First-principles data

Within DFT-HSE06, the sulfur–vacancy complex (S$_{\mathrm{N}}$–V$_{\mathrm{N}}$) in wurtzite AlN [P6$_3$mc, no. 186] (in its lowest form at each charge) (remark: not checked against measurements) is found to have a transition level above valence band (0/-1) of 4.92 eV, a pressure coefficient of the transition level's height above the valence band (0/-1) of 8 meV/GPa and a pressure coefficient of the transition level's depth below the conduction band (0/-1) of 36 meV/GPa.
Within DFT-HSE06, a platinum atom occupying a boron lattice site (Pt$_{\mathrm{B}}$) in BN [F$\bar{4}$3m, no. 216] (remark: not converged with the cell's size; spin-orbit coupling matters here, and is left out; less sure for a partly filled d or f shell; a charge may not be stable; the host's gap may be too narrow) is found to have a transition level above valence band (-2/-3) of 5.60 eV and a transition level below conduction band (-2/-3) of 0.19 eV.
A ruthenium atom occupying a titanium lattice site (Ru$_{\mathrm{Ti}}$) in rutile TiO$_2$ [P4$_2$/mnm, no. 136] (net spin 2 μB at charge 0 and 1 μB at charge -1) was studied in DD-r2SCAN (remark: depends on the cell's size), where its transition level above valence band (0/-1) equals 2.25 eV and its transition level below conduction band (0/-1) equals 1.23 eV.
Within DFT-HSE06, the carbon–fluorine complex (C$_{\mathrm{Si}}$–F$_{\mathrm{C}}$) in 4H-SiC (on the hexagonal site of Si and the quasi-cubic site of C, net spin 0 μB at charge +1 and 1 μB at charge 0) (remark: may be a broken-symmetry spin state) is found to have a transition level above valence band (+1/0) of 1.97 eV and a transition level below conduction band (+1/0) of 1.17 eV.
Sn on C's site in Si2CN4 [Aea2] was studied in DFT-HSE06 (remark: the host's gap may be too narrow), where its transition level above valence band (0/-1) equals 2.75 eV, its transition level below conduction band (0/-1) equals 3.03 eV, its transition level above valence band (-1/-2) equals 3.45 eV and its transition level below conduction band (-1/-2) equals 2.34 eV.
Within DFT-r2SCAN, a phosphorus atom occupying a selenium lattice site (P$_{\mathrm{Se}}$) in zinc-blende ZnSe [F$\bar{4}$3m, no. 216] (net spin 0 μB at charge +1 and 1 μB at charge 0) (remark: one charge would lose its carrier to a band; this method missed its lab check) is found to have a transition level above valence band (+1/0) of -0.46 eV and a transition level below conduction band (+1/0) of 2.34 eV.
Within DD-r2SCAN, a lanthanum atom occupying an aluminum lattice site (La$_{\mathrm{Al}}$) in sapphire (Al$_2$O$_3$) (net spin 2 μB at charge +2 and 1 μB at charge +1) is found to have a transition level above valence band (+2/+1) of 1.38 eV and a transition level below conduction band (+2/+1) of 8.77 eV.
adjacent substitutional zirconium (on the molybdenum site) and oxygen (on the sulfur site) in free-standing monolayer 2H-MoS$_2$ was studied in r2SCAN+rVV10 (remark: such values missed their lab check), where its transition level above valence band (+1/0) equals -0.26 eV, its transition level below conduction band (+1/0) equals 2.02 eV, its transition level relative to the vacuum level (+1/0) equals -6.42 eV, its transition level above valence band (0/-1) equals 0.78 eV, its transition level below conduction band (0/-1) equals 0.99 eV and its transition level relative to the vacuum level (0/-1) equals -5.38 eV.
Within DFT-HSE06, a copper atom occupying an aluminum lattice site (Cu$_{\mathrm{Al}}$) in ordered AlSb$_{0.125}$As$_{0.875}$ [F$\bar{4}$3m, no. 216] (an ordered alloy, on the 16e site with 3 As + 1 Sb neighbours at a mean 2.49 Å) (remark: may be too deep; less sure for a partly filled d or f shell; this method missed its lab check) is found to have a transition level above valence band (-1/-2) of 1.26 eV and a transition level below conduction band (-1/-2) of 0.40 eV.
Within DFT-r2SCAN, an iridium atom occupying a gallium lattice site (Ir$_{\mathrm{Ga}}$) in zinc-blende GaAs (in its lowest form at each charge) (remark: the spin is unsure) is found to have a transition level above valence band (0/-1) of 0.69 eV, a pressure coefficient of the transition level's height above the valence band (0/-1) of 8 meV/GPa and a pressure coefficient of the transition level's depth below the conduction band (0/-1) of 103 meV/GPa.
Within DD-r2SCAN, C on Si's site next to a vacancy of N in beta-Si3N4 [P63/m] (on the N site with 3 Si neighbours at a mean 1.73 Å, net spin 1 μB at charge +2 and 0 μB at charge +1) (remark: one charge is never the lowest (negative U)) is found to have a transition level above valence band (+2/+1) of 1.04 eV and a transition level below conduction band (+2/+1) of 5.92 eV.
Interstitial Cu in Mg3CdTe4 [P-43m] (an ordered alloy) was studied in DD-RSH-CAM (remark: a lower state may be missing; spin-orbit coupling matters here, and is left out; less sure for a partly filled d or f shell; this method missed its lab check), where its transition level above valence band (+1/-1) equals 3.00 eV and its transition level below conduction band (+1/-1) equals 0.35 eV.
Within DFT-r2SCAN, Ti on Zn's site in zinc-blende ZnS [F-43m] (in its lowest form at each charge) (remark: not checked against measurements) is found to have a transition level above valence band (+2/+1) of 0.52 eV, a pressure coefficient of the transition level's height above the valence band (+2/+1) of -30 meV/GPa and a pressure coefficient of the transition level's depth below the conduction band (+2/+1) of 88 meV/GPa.
The nitrogen–tin complex (N$_{\mathrm{Ge}}$–Sn$_{\mathrm{Ge}}$) in diamond-cubic Ge [Fd$\bar{3}$m, no. 227] (net spin 0 μB at charge +1 and 1 μB at charge 0) was studied in HISS (remark: this method missed its lab check), where its transition level above valence band (+1/0) equals 0.59 eV and its transition level below conduction band (+1/0) equals 0.48 eV.
The carbon–hydrogen complex (C$_{\mathrm{O}}$–H$_{\mathrm{i}}$) in β-Ga$_2$O$_3$ (on the O site with 3 Ga neighbours at a mean 1.91 Å, net spin 0 μB at charge +3 and 1 μB at charge +2, in a metastable form at charge +3) was studied in DFT-r2SCAN (remark: it has rearranged away from the named sites; one charge is never the lowest (negative U); this method missed its lab check), where its transition level above valence band (+3/+2) equals 1.65 eV and its transition level below conduction band (+3/+2) equals 1.37 eV.
Mo interstitial in a-Ge$_2$As$_3$Se$_5$ (mean over cells' lowest sites) was studied in r2SCAN+rVV10 on r2SCAN geometries (remark: not checked against measurements; a learned potential made the glass; the guest binds to a flaw of the glass in some cells; charge or spin leaves the guest in some cells; inside a band), where its transition level above valence band (+4/+3) equals -0.68 eV.